Computed values

When Fe1 Lu1 O6 Sr2 (Fm-3m, no. 225) is calculated with LAK, the volume is 13.0 Å³/atom. When C2H10N2O5 (P21212, no. 18) (+2.4% biaxial strain in the (100) plane) is calculated with HSE06+D3, the computed smallest direct gap is 5.146 eV, the energy relative to the unstrained cell is 1.266 meV/atom and the mean in-plane stress, positive in tension is 1.424 GPa. When Ag2ZnSiS4 (Pc) is calculated with B3PW91, the computed band gap is 3.26 eV. Measurements on it find an optical gap of 3.28 eV. When As1 Co2 Mg1 P1 (Fmm2, no. 42) (Fmm2 order) is calculated with r2SCAN meta-GGA, the formation energy is -0.40 eV/atom. When Al2 Ga3 P4 Sb1 (R3m, no. 160) (-0.75% biaxial strain in the (11-20) plane) is calculated with DFT (PBEsol), the energy relative to the unstrained cell is 1.071 meV/atom and the mean in-plane stress, positive in tension is -1.075 GPa. We ran rMS-RPBEl on S5 Se1 Sn3 (R3, no. 146) and found that its mean electron effective mass is 0.43 m_e. We ran rev-vdW-DF2 on gamma-CuTi-type TiAg (-1.6% uniaxial strain along [110]) (remark: doubtful) and found that its density of states within about 0.2 eV of the Fermi level is 0.560 states/eV per atom and its mean Fermi velocity is 3.108 10⁵ m/s. When Bi2 Hf2 Ni1 Ru1 (I-42d, no. 122) is calculated with HLE17 (remark: doubtful: the gap is so narrow that the bands may be inverted), the mean electron effective mass is 0.53 m_e. We ran SOGGA11-X on Mg2Zn2S2TeSe (Pm) and found that its computed band gap is 3.88 eV. When Ga7 Pd2 Sc1 (I4/mmm, no. 139) is calculated with r2SCAN meta-GGA, the density of states within about 0.2 eV of the Fermi level is 0.255 states/eV per atom. When Ba1 I1 O6 Rh1 (P312, no. 149) (at 15 GPa) is calculated with HSE06 hybrid DFT (remark: doubtful: two programs disagree under PBEsol), the computed band gap is 4.07 eV. We ran r2SCAN+D3(BJ) on CO2 (P42/mnm) (at 2 GPa) and found that its computed smallest direct gap is 7.912 eV.